DFT results

thermal ALD of Rh on Rh(111) from Rh(CH2CHCHCH2)Cp, then O3, doses: 10 Pa for 2 s then 100 Pa for 10 s, with 5 s purges
functional: a mean-field microkinetic model on r²SCAN+rVV10//rev-vdW-DF2 (worse than guessing on published processes)
remark: this model missed its lab check; the precursor already loosens a ligand as it lands; the model has no sink for the precursor's carbon, so any that stays limits growth; the slab's lower magnetic state isn't used
ALD window lower temperature limit, 50–400 °C scan: 175 °C

amorphous In-Ga-Zn oxide (In:Ga:Zn = 3:1:1), O atom (bonded to 3 In and 1 Zn; 3.60 Å from the defect) at interstitial H (charge +1; as a hydroxyl; nearest metals In at 2.6 Å, In at 2.7 Å, Zn at 2.9 Å, In at 2.9 Å and In at 3.1 Å)
functional: HSE06 on r²SCAN geometries
remark: such values missed their lab check; a learned potential made the glass; the sign means little, as η is near 1
¹⁷O C_Q: -1.05 MHz

the gas-phase abstraction Pt(MeCp)(CH3)3 + NH2 → Pt(MeCp)(CH2)(CH3)2 + NH3
functional: PBE0-D3(BJ)//ωB97X-D3(BJ)
remark: the same calculation in ωB97M-V missed its lab check on transition metals' reaction enthalpies
ΔH of reaction at 298 K: -32.7 kJ/mol

*Mo(NH2)I + *H → *Mo(NH2) + *HI over Mo/N-terminated β-phase Mo2N(001)
functional: r²SCAN+rVV10//rev-vdW-DF2
remark: the same calculation in rev-vdW-DF2 missed its lab check; the program warned about an electronic state; a much lower path may exist; no saddle, and the path may rise further
E_a along the proposed path (from separately adsorbed reactants): 3.39 eV